First-principles data

| compound | space group | functional | remark | volumetric mass density [g/cm³] | average distance from the Cr site to its 12 nearest neighbors [Å] |
|---|---|---|---|---|---|
| Cr$_5$Fe | Cmmm, #65 | r²SCAN | doubtful: two programs disagree under PBEsol | 6.990 | 2.662 |